Q: What does rev-vdW-DF2 give for the CHCHCHCHCH adsorbate on a Ni/Si-terminated NiSi(010) slab (bulk axes b < a < c) (remark: the surface itself rearranges)?
A: The nearest surface Si distance from adsorbate C is 1.90 Å, the nearest surface Ni distance from adsorbate C is 2.06 Å and the maximum C–C bond distance in the adsorbate is 1.51 Å.

Q: What does HSE06 give for C on S's site beside a vacancy of S in the same plane in free-standing monolayer 2H-WS2 (remark: such values missed their lab check)?
A: The (2-/-) double acceptor level above the valence band is 2.52 eV, the (2-/-) double acceptor level below the conduction band is -0.16 eV and the (-1/-2) transition level referenced to vacuum is -3.59 eV.

Q: What does LDA on PBEsol geometries give for amorphous Mo80C20 (melt-quenched) (remark: a learned potential made the glass)?
A: The DOS at the Fermi level is 0.69 states/(eV atom).

Q: What does r2SCAN give for Ge diffusion along the Σ7 (321)[-111] symmetric tilt grain boundary in fcc Al (remark: this method missed its lab check)?
A: The Ea along [-111], with any defect formation energy included is 0.86 eV, the Ea along [1-45], with any defect formation energy included is 0.86 eV, the activation energy in the easiest direction minus the bulk value is -0.50 eV and the segregation-corrected activation energy difference, Qgb + E_seg − Q_bulk (easiest direction) is -0.90 eV.

Task: estimate the ωB97X-D3(BJ) result for gaseous InMe2(tBu) (name: (tert-butyl)dimethylindium).
Answer: zero-point vibrational energy 5.207 eV

Task: estimate the HSE06 ΔSCF on r2SCAN+rVV10 geometries result for a surface Zr atom (bonded to 6 O, and to N of the adsorbate; 1.3 Å below the adsorbate-free surface's top heavy atom) beside intact adsorbed SiMe2(NMe2)2 on hydroxylated monoclinic ZrO2(-111), with 4.5 bridging OH per nm² (coverage 0.75 per nm²) (remark: its lab check passed, but had no case like this; a bond of the surface opens; less sure for a transition metal in a compound).
Answer: Zr 3d5/2 chemical shift referenced to the substrate's own Zr 3d5/2 line 0.23 eV

Task: estimate the r2SCAN molecular dynamics result for the recoil ejection of H from the surface of α-quartz SiO2(0001) with 9.7 geminal silanols per nm² (kick along the outward normal to the H atom, which has 1 H-O bond to the surface and is outermost, 1.44 nm² cell at 0 K, one trajectory after a recoil of 7.591 eV).
Answer: displacement of H along the outward surface normal after 1.43 fs 0.54 Å, displacement of H along the outward surface normal after 2.99 fs 1.06 Å, displacement of H along the outward surface normal after 4.88 fs 1.55 Å, displacement of H along the outward surface normal after 7.6 fs 2.01 Å, displacement of H along the outward surface normal after 12.1 fs 2.51 Å and displacement of H along the outward surface normal after 17.94 fs 3.02 Å

Q: What does rev-vdW-DF2 give for the SiF/W(110) adsorption system?
A: The Bader net charge Q_ads is -0.32 e, the adsorption-induced work function change at a coverage of one adsorbate per 1.14 nm² is 0.29 eV and the highest-frequency harmonic mode of the adsorbate is 854 cm-1.

Q: What does ωB97M-V/SMD//B3LYP-D4 with 12 explicit outer waters give for the aqueous equilibrium [Sr(H2O)9]²⁺ + C2H4O7P2⁴⁻ ⇌ [Sr(C2H4O7P2)(H2O)5]²⁻ + 4 H2O (ligand, in any protonation state: 1-hydroxyethane-1,1-diphosphonate) (remark: this method missed its lab check; the method's mean absolute error on like measurements is 1.8 log units)?
A: The binding constant expressed as log10 K at 25 °C is 9.3 and the ΔrG⦵(25 °C) is -53.3 kJ mol⁻¹.

Q: What does r2SCAN give for AlN (wurtzite), Ge content 6.25% of cation sites, compensating cation vacancies 2.08% of cation sites (zero external stress, random alloy modelled by one Al₄₄Ge₃N₄₈ SQS)?
A: The vL along c at constant D is 10.69 km s⁻¹.

Task: estimate the BEEF-vdW on rescaled rev-vdW-DF2 geometries result for copper replacing one host atom in the outermost plane of the palladium (100) surface (remark: the same calculation in rev-vdW-DF2 missed its lab check on pure metals).
Answer: energy to replace one palladium atom with copper using the elemental solids as reservoirs -0.17 eV and energy of the impurity at this site relative to the same kind of site 3.9 Å deep (negative means more stable here) 0.11 eV

Task: estimate the r2SCAN on HSE06 geometries result for B_Si-Crᵢ in diamond cubic elemental silicon (charge 0, spin 5/2, about C3v symmetry, nucleus: Cr with 1 B at 2.25 Å and 9 Si at 2.47 to 2.79 Å, part of the defect and with the most spin) (remark: transition-metal guests' couplings missed their lab check; the orbital term is left out, and may be large; in a test radical the isotropic part was over 25% off the all-electron value).
Answer: A_iso(⁵³Cr) 7.36 MHz and b(⁵³Cr) (hyperfine convention A∥ = a_iso + 2b) 0.13 MHz

Task: estimate the scalar-relativistic MP2 result for an isolated pair of neutral Nb and Mo atoms (lowest electronic state found, head-on collision, by centre-of-mass energy) (remark: not checked against measurements; less sure, as one determinant describes the pair poorly; far from CCSD(T), as second order isn't enough).
Answer: distance of closest approach at 1 eV 1.535 Å, distance of closest approach at 3 eV 1.509 Å and distance of closest approach at 10 eV 1.434 Å

Task: estimate the LAK with a full core hole on r2SCAN geometries result for an O atom (neighbours Ga at 1.92 Å (which has 4 O), Zn at 1.99 Å (4 O), Zn at 2.01 Å (4 O), Zn at 2.07 Å (4 O); 2.55 Å from the defect) at an O vacancy (charge +2; the missing O was bonded to 4 Zn; nearest metals Zn at 2.2 Å, Zn at 2.3 Å, Zn at 2.5 Å, Zn at 2.6 Å and Zn at 2.7 Å) in amorphous In-Ga-Zn oxide (In:Ga:Zn = 1:3:6) (1 eV broadening, energy scale calibrated to ZnO's measured peak) (remark: not checked against measurements; a learned potential made the glass).
Answer: O K-edge XANES peak height (absolute cross section, peak 1 of 3) 1.18 Mb, peak absorption cross section at the oxygen K edge (2nd peak out of 3) 0.75 Mb and O K-edge XANES peak cross-section (peak 3 of 3) 0.46 Mb

Task: estimate the r2SCAN result for a Ga atom (bonded to 5 O at 1.85 to 2.05 Å) in a-GaZnO (Ga:Zn = 5:1) (sample 1, generated by quenching, no defect introduced) (remark: such values missed their lab check; a learned potential made the glass).
Answer: nuclear quadrupole coupling constant C_Q of ⁷¹Ga -9.9 MHz and EFG asymmetry parameter η 0.64

Q: What does r2SCAN give for a Ga atom (bonded to 4 O; 3.61 Å from the defect) at interstitial H (charge -1; as H on metal; nearest metals Ga at 1.7 Å, In at 2.3 Å, Ga at 2.5 Å, Ga at 2.6 Å and Zn at 3.1 Å) in a-InGaZnO₄ cooled at a rate of 270 × 10¹² K/s (remark: such values missed their lab check; a learned potential made the glass; usually not the lowest form at this charge)?
A: The nuclear quadrupole coupling constant C_Q of ⁷¹Ga is 10.4 MHz and the EFG asymmetry parameter η is 0.39.

Q: What does PBEsol (partly with r2SCAN force constants) + T-matrix and Boltzmann transport give for a Br_C center in 3C-carborundum (defect charge +3, concentration 1e20 cm⁻³, carrier-phonon scattering not included) (remark: the same calculation in r2SCAN missed its lab check on dopants that give free carriers; the defect's scattering is probably a little low; may not be converged in the phonon mesh; from a small supercell, whose images affect the defect strongly)?
A: The suppression of the phonon thermal conductivity at 300 K is 62 % and the 300 K thermal resistivity rise due to defects is 3.4 m K/kW.

Q: What does transition-state theory on optB88-vdW//r2SCAN+rVV10 give for MoCl5 adsorbed on a full inhibitor layer of acetic acid (bound by AcOH → C2H3O2* + ½ H2; 6.8 per nm²) on clean (0001) surface of cobalt (in-plane cell area 1.47 nm², pressure of the gas 10 Pa) (remark: not checked against measurements; each molecule is taken to wait as the bound ion; the adsorbed precursor is ionized, so this holds only at about one per cell; with estimated vibrations)?
A: The base-10 logarithm of the equilibrium fractional coverage of the intact adsorbate at 400 °C, without reactions is -2.5.

Q: What does ωB97M-V/C-PCM//B3LYP-D4 give for the aqueous cleavage of the Si-N bond of Si(OSiH3)2(NH2)-NHSiH3 (a cluster model of silicon oxynitride) by HF (3 further explicit waters, etchant at 1 mol/L, associative path) (remark: this method missed its lab check)?
A: The reactant-complex free energy at 25 °C, referenced to the free reactants is 22.7 kJ mol⁻¹, the G_rel of the 1st TS (forming Si–F bond, 25 °C, zero at separated reactants) is 30.6 kJ mol⁻¹, the Gibbs energy change from the separated reactants to the first intermediate (adduct) at 25 °C is -17.7 kJ mol⁻¹, the ΔG of TS2 vs. separated reactants (Si–O formation, 25 °C) is 14.3 kJ mol⁻¹, the Gibbs free energy of the second intermediate (adduct) relative to the separated reactants at 25 °C is 7.9 kJ mol⁻¹ and the TS3 Gibbs energy vs. free reactants (2 H transfers, 25 °C) is 34.4 kJ mol⁻¹.

Task: estimate the r2SCAN on HSE06 geometries result for an Alᵢ center in wurtzite aluminium nitride [P6₃mc, #186] (charge 0, spin 1/2, about Cs symmetry, nucleus: N with 4 Al at 1.85 to 1.90 Å, 3.65 Å from the atom with the most spin).
Answer: quadrupolar coupling constant CQ for nitrogen-14 -0.41 MHz and net spin within the atom's Voronoi cell 0.069 electrons

Q: What does r2SCAN + transition-state theory with r2SCAN vibrations give for Ni2Si [Pnma] (stoichiometric crystal) (remark: this method missed its lab check on diffusion in compounds; a lower path may exist)?
A: The Ea of the formula-unit net-transport diffusivity (not tracer) at 300 °C, ∥ a is 2.83 eV, the base-10 logarithm of the formula-unit diffusion coefficient for net, non-tracer transport parallel to a, in cm²/s, at 100 °C is -39.9, the base-10 logarithm of the formula-unit diffusion coefficient for net, non-tracer transport parallel to a, in cm²/s, at 300 °C is -26.6, the base-10 logarithm of the formula-unit diffusion coefficient for net, non-tracer transport parallel to a, in cm²/s, at 400 °C is -22.9, the pre-exponential D0 of the net-transport diffusivity of entire formula units in the a direction (not a tracer diffusivity) is 0.02 cm²/s and the Va of Df.u. parallel to the a-axis (net-transport diffusivity of whole formula units, not tracer) is 1.29 atomic volumes.

Q: What does transition-state theory on optB88-vdW//r2SCAN+rVV10 give for RuO4 adsorbed on a full inhibitor layer of butanal (bound by butanal → C4H7O* + ½ H2; 3.8 per nm²), less one molecule per cell, on clean (0001) surface of ruthenium (surface cell area 1.57 nm²) (remark: not checked against measurements; its electronic state is in doubt; with estimated vibrations)?
A: The Ea(molecular desorption, 250 °C) in the Arrhenius rate law is 3.83 eV, the common logarithm of k_des in s⁻¹ for the molecularly adsorbed species leaving intact at 150 °C is -27.9, the common logarithm of k_des in s⁻¹ for the molecularly adsorbed species leaving intact at 250 °C is -19.2 and the common logarithm of k_des in s⁻¹ for the molecularly adsorbed species leaving intact at 350 °C is -13.3.

Q: What does LAK ΔSCF on r2SCAN geometries give for a Zn atom (neighbours O at 2.04, 2.05, 2.17, 2.27 and 2.39 Å; H at 1.82 Å; nearest metal In at 3.10 Å; 1.82 Å from the defect) at interstitial H (charge -1; as H on metal; nearest metals Zn at 1.8 Å, In at 1.9 Å, Zn at 2.9 Å, Ga at 3.0 Å and Zn at 3.2 Å) in amorphous indium gallium zinc oxide with an atomic ratio of In:Ga:Zn = 1:1:2 (remark: not checked against measurements; a learned potential made the glass; usually not the lowest form at this charge; without the cell's charged background, about 0.2 eV higher per unit of positive charge)?
A: The zinc 2p core-level binding energy minus its mean value in the film without defects is -0.17 eV.

Task: estimate the r2SCAN+rVV10 result for WCl5 adsorbed on a full inhibitor layer of acetic acid (bound by AcOH + OH* → C2H3O2* + H2O; 5.4 per nm²), less one molecule per cell, on amorphous Al2O3 with 7.2 OH per nm² (1.11 nm² cell) (remark: one patch of a glass that a learned potential made; the reference layer relaxed to a lower form; the slab has a lower form).
Answer: nearest-neighbor distance from the molecule's W to inhibitor O 2.10 Å, precursor W height relative to the top of the undisturbed layer (highest heavy atom) 0.2 Å and sum of the Bader net atomic charges over the adsorbed molecule -0.13 e

Task: estimate the optB88-vdW//rev-vdW-DF2 result for CHNH₂* dissociation into NH₂* and CH* on F-precovered Ir(111) (9.7 F/nm²) (supercell area of 1.03 nm²) (remark: not checked against measurements).
Answer: reaction energy at infinite separation of the adsorbed species 0.39 eV

Task: estimate the r2SCAN result for B occupying Si sites at the coincidence-lattice interface of tetragonal WSi₂(110) against Ta-terminated TaN(0001) (WC structure) (solute coverage 1 atom per 0.71 nm², 4:9 coincidence cell, 0.2° rotation, TaN strained 3.1% and 2.3%) (remark: this method missed its lab check; an idealized interface, with no sites tried inside the TaN; the host has moments that may be an artifact; the conductor would break within itself first).
Answer: Rice-Wang change in cleavage work per impurity atom (negative when embrittling), impurity left on the TaN side of the cleaved interface 0.33 eV and ΔW_sep (solute on the TaN fracture surface) 0.07 J/m²

Q: What does rev-vdW-DF2 on r2SCAN+rVV10 geometries give for one HF molecule in Si₃₆O₇₅H₆ model of amorphous SiO₂ with a 1:6 OH-to-Si ratio (energetically preferred site in one glass model, centered 2.38 Å from the nearest atom of the unperturbed network, closest approach H–O at 1.56 Å) (remark: not checked against measurements; the glass is a bond-switching model)?
A: The dissolution energy (referenced to the free gas, negative if favorable) is -0.72 eV.

Task: estimate the RPBE//rev-vdW-DF2 result for the formation of iPr-amd* and SiH* from SiHN(C(CH₃)(NCH(CH₃)₂))(CH(CH₃)₂)* on the (111) surface of copper (iPr-amd: N,N'-diisopropylacetamidinate).
Answer: reaction barrier measured from the adsorbed reactant 1.02 eV

Q: What does ωB97X-D3(BJ) give for gaseous RhH2(acac) (acac: acetylacetonate) (remark: a species has a lower, rearranged form)?
A: The dipole moment is 3.64 D.

Task: estimate the HSE06 on r2SCAN+rVV10 geometries result for rock salt GaN with compensating vacancies on 4.17% of the cation sites and compensating vacancies on 4.17% of the N sites (stress-free, Ga46N46 cell) (remark: the same calculation in r2SCAN+rVV10 missed its lab check).
Answer: total energy relative to the wurtzite structure 766.0 meV per formula unit

Q: What does HSE06 give for wurtzite AlN with 4.17% In and 4.17% La on the cation sublattice (single-domain, fully relaxed Al₄₄In₂La₂N₄₈ supercell, one special quasi-random structure) (remark: the same calculation in r2SCAN+rVV10 missed its lab check)?
A: The piezoelectric strain coefficient d33 is 5.7 pm/V, the piezoelectric strain coefficient d31 is -2.5 pm/V, the piezoelectric strain coefficient d15 is -3.8 pm/V and the thin-film piezoelectric coefficient d33,f along c, substrate-clamped is 4.21 pm/V.

Q: What does PBEsol (partly with r2SCAN force constants) + T-matrix and Boltzmann transport give for Y on Ga's site in zinc-blende GaAs [F-43m] (neutral, 1e20 defects/cm³) (remark: the same calculation in r2SCAN missed its lab check; from a small supercell, whose images affect the defect strongly)?
A: The ⟨τph-def⁻¹⟩ at 0.5 THz (mass difference only) is 0.0011 ns⁻¹, the ⟨τph-def⁻¹⟩ at 1 THz (mass difference only) is 0.024 ns⁻¹, the ⟨τph-def⁻¹⟩ at 1.5 THz (mass difference only) is 0.28 ns⁻¹, the ⟨τph-def⁻¹⟩ at 2 THz (mass difference only) is 2.4 ns⁻¹, the ⟨τph-def⁻¹⟩ at 3 THz (mass difference only) is 2.5 ns⁻¹ and the ⟨τph-def⁻¹⟩ at 4 THz (mass difference only) is 0.56 ns⁻¹.